Computed values

Formula; Symmetry; System; Method; Remark; Result
IrCl(CO)3* → Ir(CO)3* + Cl* on H-precovered Al/Ir-terminated IrAl(110) (7.8 H/nm²); -; 1.02 nm² surface supercell; rev-vdW-DF2; -; "breaking Ir-Cl bond distance at the TS 3.87 Å; imaginary frequency of the transition state (magnitude, rigid slab) 50 cm-1; q_ads(TS), net Bader charge -1.26 e; change in forward activation energy on including zero-point energy -0.01 eV"
nitrogen substituting for oxygen near the interface of amorphous Al2O3 on amorphous InGa3Zn2O8; -; 2.5 Å from interface 1 in a-InGa3Zn2O8, coordinated by 2 Ga and 2 Zn; HISS; "one site in one model; includes a wider rearrangement of the stack; the same calculation in HSE06 missed its lab check"; effective Hubbard correlation energy U of the defect at charge 0 -0.09 eV
InP; F-43m; ordered alloy with Mg on 1 of 8 In sites, neutral In7MgP8 cell of symmetry F-43m, in shear on (111) along [11-2], other stresses relaxed; HSE06 on r²SCAN geometries; on a coarse k-mesh that may miss the band edges; bandgap between the highest occupied and lowest unoccupied states at the maximum of the r2SCAN stress–strain curve (zero if the guest species contributes free carriers) 0.00 eV
ZnInGaO4; R3m; W_In, ordered cell, defect charge +2, 1 unpaired e⁻, free-carrier scattering omitted, isotropic average; HSE06 (partly with r²SCAN force constants) + T-matrix and Boltzmann transport; "the same calculation in r2SCAN missed its lab check on dopants that give free carriers; the defect's scattering is probably a little low; leaves out scattering by the defect's spin or reorientation; the change in the bonds probably reaches beyond the atoms calculated; the real, disordered material conducts heat much less well"; "critical defect concentration for a 10% drop in κ_L at 300 K 3e+19 cm⁻³; critical defect concentration for a 50% drop in κ_L at 300 K 6.8e+20 cm⁻³"
w-AlN; -; Mn_Al, charge 0, spin 2, about C3v symmetry, nucleus: Mn with 4 N at 1.91 to 1.99 Å, part of the defect and with the most spin; r²SCAN on HSE06 geometries; not checked against measurements; manganese-55 quadrupolar coupling constant 114 MHz
F on O's site in amorphous In-Ga oxide (In:Ga = 3:1); -; at an O site originally bonded to Ga at 1.91 Å, In at 2.20 Å, In at 2.21 Å, In at 2.33 Å, Fermi level at the conduction band minimum, against ½F2 and ½O2; HSE; "a learned potential made the glass; not checked against measurements; one site in one model; includes a lasting rearrangement of the glass"; defect formation energy, q = +1 -0.90 eV
amorphous gallium zinc oxide with an atomic Ga:Zn ratio of 5:1; -; "O atom (bonded to 3 Ga; 3.57 Å from the defect) at an O vacancy (charge +2; the missing O was bonded to 3 Ga; nearest metals Ga at 2.0 Å, Ga at 2.2 Å, Ga at 2.2 Å, Ga at 3.1 Å and Ga at 3.6 Å)"; LAK on r²SCAN geometries; "such values missed their lab check; a learned potential made the glass"; ¹⁷O NMR quadrupolar coupling parameter C_Q 5.46 MHz
Mo at the (11-21)[1-100] symmetric tilt grain boundary in hcp Ru; -; substituting for Ru, 4.77 solute atoms per nm²; PBEsol + Landauer transport; "the same calculation in r2SCAN missed its lab check on pure metals' clean boundaries; may not be converged"; "increase in resistance-area product over the clean boundary 0.083 fΩ m²; RA 0.480 fΩ m²; average electron reflection coefficient 42.9 %; Landauer conductance per unit area 0.8930 ×10¹⁵ S/m²"
amorphous multicomponent oxide with In, Ga and Zn cations in a mole ratio of 4:1:1; -; "O atom (bonded to 2 In and 1 Ga; 3.31 Å from the defect) at an O vacancy (charge +2; the missing O was bonded to 2 In and 1 Ga; nearest metals In at 2.0 Å, Ga at 2.1 Å, In at 2.7 Å, Zn at 3.1 Å and Ga at 3.1 Å)"; HSE06 on r²SCAN geometries; "such values missed their lab check; a learned potential made the glass"; ¹⁷O NMR quadrupolar coupling parameter C_Q 6.23 MHz
HfCl* → Hf* + Cl* step on the (100) surface of HfN with mixed Hf/N termination; -; -; optB88-vdW//rev-vdW-DF2; this method puts whole depositions too far uphill; ΔE_r (each adsorbed species calculated separately) 0.52 eV
fluorinated β-Ga2O3(010), with 2.9 terminal F and 8.7 bridging F per nm²; -; "Si atom (in C3H9Si; bonded to 3 C, and to F of the surface) of reacted SiMe3Cl (split into C3H9Si (on F) and Cl (on Ga)), coverage 0.73 per nm²"; r²SCAN on r²SCAN+rVV10 geometries; "the surface is metastable, as it has a lower form; other products may be lower"; "ground-state q_Bader(Si) 2.88 e; Si Bader charge (core-hole state, incl. hole charge) 2.09 e; change in adsorbate Bader electron population from the ground state to the core-hole state (overestimates electron transfer) 0.17"
(-111) facet of monoclinic HfO2 hydroxylated to 2.3 terminal and 2.3 bridging OH sites per nm²; -; band of the O-H stretch of hydrogen-bonded OH bonded to two Hf (one mode per cell) at the reacting site after the step O-H* + ZrCl4 → O-ZrCl3* + HCl, 1.3 nm² supercell; r²SCAN+rVV10; "not checked against measurements; the product may have lower forms"; out-of-plane IR intensity per cell 27 km/mol
4H-SiC(000-1) with a single hydrogen atom chemisorbed on each first-layer C atom; -; "etch step (*Si)CH3 + *Si-H → *Si-*Si + CH4(g) (CH4 leaving, with a neighbour's H; once the site has reacted with 2 H2), 0.98 nm² supercell"; transition-state theory on RPBE//r²SCAN+rVV10; "r2SCAN+rVV10 missed its lab check on barriers; on the hexagonally stacked one of this polytype's two terraces"; "log10(k/s⁻¹) for barrier crossing at 25 °C -2.4; log10(k/s⁻¹) for barrier crossing at 250 °C 4.6; log10(k/s⁻¹) for barrier crossing at 600 °C 8.5"
F diffusion in fcc Rh (bulk); -; -; GGA-PBEsol; the same calculation in r2SCAN missed its lab check; "F–V pair migration energy (Rh sites) 2.00 eV; interstitial F migration barrier 0.84 eV"
amorphous LaAlO3; -; one H2O molecule, at one cell's lowest site, centred 2.28 Å from the nearest atom of the undisturbed glass, closest contact H to O 1.51 Å, at rest; r²SCAN+rVV10; "a learned potential made the glass; for the intact gas, which may also react with the glass; a structure isn't fully relaxed"; "7th highest harmonic normal-mode frequency of the gas species with the glass network fixed 350 cm-1; 8th highest harmonic normal-mode frequency of the gas species with the glass network fixed 320 cm-1; 9th highest harmonic normal-mode frequency of the gas species with the glass network fixed 180 cm-1"
amorphous Ga-Zn oxide (Ga:Zn = 2:1); -; "Ga atom (bonded to 4 O; 3.20 Å from the defect) at interstitial H (charge -1; as a hydroxyl; nearest metals Ga at 2.4 Å, Zn at 2.6 Å, Zn at 2.7 Å, Zn at 3.1 Å and Ga at 3.2 Å)"; LAK on r²SCAN geometries; "such values missed their lab check; a learned potential made the glass; metals trap two of the electrons"; gallium-71 quadrupolar coupling C_Q 11.6 MHz
one adsorbed antimony atom on a dimerized Si(100)-(2×1) surface whose dimer atoms each carry a single chlorine atom; -; -; transition-state theory on rev-vdW-DF2 with r²SCAN+rVV10's prefactor; "the same calculation in r2SCAN+rVV10 missed its lab check on barriers; the adatom is metastable, as it's lower once it enters or rearranges the surface; the prefactor is assumed, and may be tenfold off; only a scale, as the barrier is under 3 kT"; "surface-diffusion hop rate per path, second-lowest-barrier direction, 25 °C 9.3e+10 s⁻¹; surface-diffusion hop rate per path, second-lowest-barrier direction, 100 °C 1.3e+11 s⁻¹; surface-diffusion hop rate per path, second-lowest-barrier direction, 250 °C 2e+11 s⁻¹; surface-diffusion hop rate per path, second-lowest-barrier direction, 400 °C 2.5e+11 s⁻¹"
Ga7AlAs8; F-43m; interstitial Fe, an ordered alloy; DD-RSH-CAM; -; "Fe–As nearest-neighbour bond length for charge +2 2.50 Å; Fe–Ga nearest-neighbour bond length for charge +1 2.56 Å"
Ag at the Σ5 (001) twist grain boundary in fcc Ir; -; substituting for Ir, 2.71 solute atoms per nm²; r²SCAN; -; "min. Ag-Ir interatomic distance, d_min 2.80 Å; net atomic charge of the Ag solute from Bader analysis 0.22 e; change in grain boundary normal expansion with respect to the clean boundary 0.04 Å"
clean GaP(110); -; "reaction Ga(C2H5)3(g) → Ga(C2H5)2* + C2H5* (dissociative adsorption; Ga(C2H5)2 goes to the P atom and C2H5 to the Ga atom) at two bonded surface atoms (bare Ga and bare P), 1.25 nm² cell"; r²SCAN+rVV10; charges from the smooth valence density; Bader charge summed over the atoms from the gas phase, adsorbed products 0.05 e
TiSi; Pnma; free-standing (100) slab, 1.95 nm thick,, 24-atomic-layer slab, both surfaces Ti-terminated, unrelaxed spacing of 0.86 Å to the subsurface Si layer, T = 300 K, transport along [010]; RPBE on rescaled r²SCAN geometries; "not checked against measurements; very sensitive to the Fermi level"; "ballistic conductance per unit width G/W 4.92 G₀/nm; ballistic Landauer conductance per cross-sectional area G/A 0.193 ×10¹⁵ S/m²; Sharvin conductance per unit area relative to the bulk value 0.765; bulk-normalized conductivity (CRTA, same τ as bulk) 0.431"
Al3Sc; Pm-3m; L1₂ structure, superimposed hydrostatic tension of 2 GPa, (111)[11-2] shear, other stresses relaxed, stress and strain relative to the dilated cell; r²SCAN; -; "ΔH_strain at 1.4% shear strain 0.8 meV atom⁻¹; ΔH_strain at 3.5% shear strain 5.1 meV atom⁻¹; ΔH_strain at 7% shear strain 19.4 meV atom⁻¹; ΔH_strain at 10.5% shear strain 39.8 meV atom⁻¹; ΔH_strain at 12.2% shear strain 51.1 meV atom⁻¹; ΔH_strain at 14% shear strain 62.5 meV atom⁻¹"
amorphous Hf2Si2O5N2; -; reaction Hf-O + HBr → Hf-Br + H-O of one molecule with one Hf-O bond, at one 2.24 Å bond picked for a low product, with the attacked Hf bonded to 6 O, and the leaving O to 1 Si and 2 Hf at angles of 98° and 142° to the bond; PBE0-D3(BJ) on r²SCAN+rVV10 geometries; "the same calculation in r2SCAN+rVV10 missed its lab check on reaction energies; a learned potential made the glass; other bonds change too; the search is unsure in glasses with a metal; the molecule splits at another bond first"; ΔE_r with respect to the isolated gas molecule and the empty glass host (exothermic if < 0) -1.47 eV
Hf0.5Zr0.5O2 (polar orthorhombic, No. 29) doped with La and P on 6.25% and 6.25% of the cation sites respectively; -; cell and ions relaxed to zero stress, single Hf14Zr14La2P2O64 SQS cell; r²SCAN+rVV10; "the polar phase is strongly distorted; a more distorted form of the stress-free polar phase is lower"; mean Hf bond length 2.115 Å
individual Zn atom on a free-standing 1H-MoSe2 monolayer in which O occupies one Se site of the upper Se plane; -; -; rev-vdW-DF2 on r²SCAN+rVV10 geometries; the same calculation in r2SCAN+rVV10 missed its lab check; "binding energy at the most stable site, relative to the free atom (positive = bound) 0.31 eV; E_TS − E_free atom for penetration through the sheet 3.61 eV; relative energy of the deepest site (zero: adatom on pristine sheet) -0.16 eV; energy at the top of the pass-through path measured from the adatom state on the pristine monolayer 3.76 eV"
(001)-oriented SrTiO3/SrZrO3 perovskite superlattice; -; 2 and 2 cation planes in turn, stress-free, space group Pmc21, pseudocubic axes a ≤ b, single domain at 0 K and fixed strain; GGA-PBEsol; "the same calculation in r2SCAN+rVV10 missed its lab check; the cell is polar, so this may be a frozen ferroelectric's response; omits the quantum motion that keeps real SrTiO3 non-polar"; "mean static dielectric constant ε_0 43.5; cross-plane static dielectric constant κ 56.3; static ε_r (E ∥ a) 37.0; zero-frequency dielectric constant for E ∥ b 37.0; zero-frequency relative permittivity for E ∥ c 56.3"
MgO(111) fluorinated to 13.1 bridging F per nm², then loaded with 2.2 adsorbed HF per nm²; -; surface unit cell of 0.92 nm²; r²SCAN+rVV10; -; no. of broken back bonds (whole cell) 0
hexagonal La2O3; -; Sb_La, spin state with total moment 0 μB for defect charge +2 and 1 μB for defect charge +1, metastable form of the defect at charge +1; HSE; "one charge is never the lowest (negative U); one vibration describes it poorly; such barriers missed their lab check, and real ones can be far lower"; ΔE_b for e⁻ capture (Marcus), initial charge state +2 0.00 eV
the gas-phase protolysis WOF4 + H2O2 → WO(OOH)F3 + HF; -; -; CCSD(T)//ωB97X-D3(BJ); the same calculation in ωB97M-V missed its lab check on transition metals' reaction enthalpies; enthalpy change of the reaction at 298 K 3.2 kJ/mol
tetragonal P42/nmc HfO2 with Gd substituting 6.25% of the cation sites and charge-compensating vacancies on 1.56% of the O sites; -; polar-phase (001) in-plane lattice, ε_∥ = +2%, this phase in its lowest-energy epitaxial orientation, single quasirandom Hf30Gd2O63 supercell; GGA-PBEsol; "the same calculation in r2SCAN+rVV10 missed its lab check; the tetragonal cell is distorted, and is tetragonal only on average"; ΔE relative to the polar Pca2_1 film 10.5 meV per formula unit
h-BN; -; V_N–Mg_B pair, at the measured lattice, charge -1, spin 1/2, about Cs symmetry, nucleus: N with 3 B at 1.44 to 1.45 Å, 3.28 Å from the atom with the most spin, mean of 2 alike; r²SCAN on HSE06 geometries; -; "¹⁴N NQCC -0.08 MHz; integrated spin magnetization in the atom's Voronoi volume 0.010 electrons"
the gas-phase oxygen transfer Rh(C2H4)2(acac) + N2O → RhO(C2H4)2(acac) + N2; -; acac: acetylacetonate; transition-state theory with Eckart tunneling on PW6B95-D3(BJ)//ωB97X-D3(BJ); "the same calculation in ωB97M-V missed its lab check on rates; needs a change of spin, so may be far slower; a far lower saddle may exist"; "log10 of the high-pressure rate constant k_∞ (cm³ molecule⁻¹ s⁻¹) on the triplet potential energy surface at T = 100 °C -39.0; log10 of the high-pressure rate constant k_∞ (cm³ molecule⁻¹ s⁻¹) on the triplet potential energy surface at T = 200 °C -33.4; log10 of the high-pressure rate constant k_∞ (cm³ molecule⁻¹ s⁻¹) on the triplet potential energy surface at T = 300 °C -29.7; log10 of the high-pressure rate constant k_∞ (cm³ molecule⁻¹ s⁻¹) on the triplet potential energy surface at T = 400 °C -27.0"